Calculated properties

| compound | symmetry | functional | result | experiment |
|---|---|---|---|---|
| Mn2HF3 | P42/m | r2SCAN | density 3.85 g/cm³; energy above competing phases 37 meV/atom; cohesive energy 4.05 eV/atom | - |
| MgRu2Zn | I4/mmm | r2SCAN | density 8.22 g/cm³; energy above competing phases 256 meV/atom; cohesive energy 3.83 eV/atom; states at Fermi level 0.54 per eV per atom | - |
| V2CH2 | P-3m1 | PBEsol | density 5.37 g/cm³; states at Fermi level 0.53 per eV per atom | - |
| CdZn2Se3 | Cmc21 | r2SCAN+rVV10 | density 5.48 g/cm³; energy above competing phases 5 meV/atom; cohesive energy 2.92 eV/atom | - |
| Sb2S3 | R-3m | r2SCAN+rVV10 | density 4.63 g/cm³; energy above competing phases 76 meV/atom; cohesive energy 3.21 eV/atom | Sb2S3 (Pnma): cohesive energy = 3.12 eV per atom (heats of formation); Sb2S3 (stibnite, Pnma): density = 4.5 g/cm³ |
| CuBeCoO3 | R3m | r2SCAN+U | density 5.64 g/cm³; energy above competing phases 15 meV/atom | - |
| Pt5Si3 | Imm2 | r2SCAN | density 13.24 g/cm³; cohesive energy 5.98 eV/atom; states at Fermi level 0.229 per eV per atom | - |
| NbV2 | Fd-3m | r2SCAN+rVV10 | density 7.19 g/cm³; energy above competing phases 14 meV/atom; cohesive energy 5.56 eV/atom; states at Fermi level 1.73 per eV per atom | - |
| RbCu2PSe4 | P3121 | r2SCAN | density 4.82 g/cm³; energy above competing phases 71 meV/atom; cohesive energy 3.20 eV/atom | - |
| BaFeO3 | I4/mmm | r2SCAN | density 6.45 g/cm³; energy above competing phases 58 meV/atom; cohesive energy 5.25 eV/atom; states at Fermi level 0.11 per eV per atom | BaFeO3 (perovskite type): density = 6.303 g/cm³ (X-ray cell volume) |
| Ba3Hf4Ta4O21 | Cmcm | r2SCAN | density 7.97 g/cm³; cohesive energy 7.31 eV/atom | - |
| Ni4VO4(PO4)F2 | P21/c | r2SCAN+U | density 4.49 g/cm³; energy above competing phases 43 meV/atom | - |
| BN | P63/mmc | r2SCAN | density 2.21 g/cm³; energy above competing phases -1220 meV/atom; cohesive energy 6.87 eV/atom | density = 2.25 g/cm³ (graphite-like, crystal specific gravity), cohesive energy = 6.6 eV per atom (hexagonal) |
| Co3Ge2 | Pnma | r2SCAN | density 8.51 g/cm³; energy above competing phases 53 meV/atom; cohesive energy 4.42 eV/atom; states at Fermi level 0.29 per eV per atom | - |
| Hf3Te2Se4 | P31m | r2SCAN+rVV10 | density 7.46 g/cm³; energy above competing phases 9 meV/atom; cohesive energy 5.33 eV/atom | - |
| CsSi3As3 | Pmn21 | r2SCAN+rVV10 | density 3.87 g/cm³; energy above competing phases 22 meV/atom; cohesive energy 3.81 eV/atom | - |